We ran r2SCAN+D4 on Si$_{2}$N$_{2}$H$_{3}$Cl$_{13}$ (space group P1) and found that its mean atomic volume is 24.5 Å3/atom.